Calculated properties

Q: What does HSE give for Lu2TaNbO8 in C2?
A: The energy of mixing ΔE_mix (reference states: LuTaO4 and LuNbO4, both in space group C2/c) is 0.240 meV/atom.